First-principles data

We ran DFT (r2SCAN) on Ir-193 Mossbauer data on Y<sub>4</sub>IrZn<sub>3</sub> (P4/mmm, No. 123) and found that its isomer shift at Ir nuclei with respect to a metallic Ir absorber is 1.64 mm/s. We ran r2SCAN+rVV10 on KHgI (P4/nmm, No. 129) and found that its energy above hull (E<sub>hull</sub>) is 103 meV/atom, its cohesive energy E<sub>c</sub> is 2.07 eV/atom, its calculated density is 5.45 g/cm³ and its DFT+SOC formation energy is -0.994 eV/atom. We ran DFT (r2SCAN) on Sr<sub>3</sub>Ag<sub>2</sub>Sn<sub>3</sub> (Cmcm, No. 63) and found that its bulk modulus B is 43 GPa. We ran DFT (r2SCAN) on Co<sub>3</sub>Sn<sub>7</sub> (Im-3m, No. 229) (remark: metallic, and in good metals electrons carry most of the heat) and found that its bulk/shear modulus ratio is 2.18, its longitudinal sound velocity v<sub>L</sub> is 4.38 km/s, its v<sub>t</sub> is 2.34 km/s, its average acoustic velocity is 2.61 km/s, its Debye characteristic temperature is 290 K and its minimal lattice thermal conductivity (k<sub>min</sub>) is 0.70 W/(m·K). We ran hybrid DFT (HSE06) on Na4FeO3 (Cc) and found that its largest absolute integrated magnetization in any Fe atomic sphere is 3.31 Bohr magnetons and its largest absolute integrated magnetization in any O atomic sphere is 0.14 Bohr magnetons. We ran DFT (r2SCAN) on Ti<sub>2</sub>IrGa<sub>3</sub> (P6<sub>3</sub>/mmc, No. 194) and found that its nearest-neighbour Ir–Ga distance is 2.49 Å, its minimum Ga–Ga interatomic distance is 2.56 Å and its minimum Ti–Ti interatomic distance is 2.71 Å. We ran DFT (r2SCAN) on Hf<sub>2</sub>Ni<sub>12</sub>Si<sub>7</sub> (P-3, No. 147) and found that its bulk modulus B is 198 GPa. We ran DFT (r2SCAN) on SrCa<sub>2</sub>Pd (Cmcm, No. 63) and found that its magnitude of the Ca quadrupole coupling constant is 1.06 MHz, its maximum calcium nuclear quadrupole resonance (NQR) frequency is 0.225 MHz, its palladium electric field gradient (V<sub>zz</sub>) is 4.99 ×10²¹ V/m², its EFG asymmetry parameter η at the Pd site is 0.41, its magnitude of the Pd quadrupole coupling constant is 79.6 MHz and its maximum palladium nuclear quadrupole resonance (NQR) frequency is 23.1 MHz. When Sr2Pt3AgAs4 (P-4m2) is calculated with DFT (r2SCAN), the C<sub>abs</sub>/V of a small sphere in water (400–700 nm) is 26 μm²/μm³ and the C<sub>abs</sub>/V of a small sphere in water (700–1350 nm) is 5.6 μm²/μm³. We ran DFT (r2SCAN) on LiFePt<sub>6</sub> (Fm-3m, No. 225) and found that its intensity reflection coefficient at 450 nm is 67 %, its intensity reflection coefficient at 550 nm is 70 %, its intensity reflection coefficient at 633 nm is 70 % and its intensity reflection coefficient at 650 nm is 71 %. When ScMnPd<sub>2</sub> (Fm-3m, No. 225) is calculated with DFT (r2SCAN), the intensity reflection coefficient at 450 nm is 34 %, the intensity reflection coefficient at 550 nm is 34 %, the intensity reflection coefficient at 633 nm is 37 % and the intensity reflection coefficient at 650 nm is 43 %. When Ac2NSeBr (C2/m) is calculated with r2SCAN+rVV10 shifted to the HSE06 gap, the refractive index in the long-wavelength limit is 2.28, the optical dielectric constant is 5.21, the real part of the complex refractive index at 589 nm is 2.41, the optical anisotropy Δn in the long-wavelength limit is 0.114, the birefringence Δn at 589 nm is 0.169 and the photon energy at which the direct absorption coefficient reaches 1 μm⁻¹ is 2.79 eV.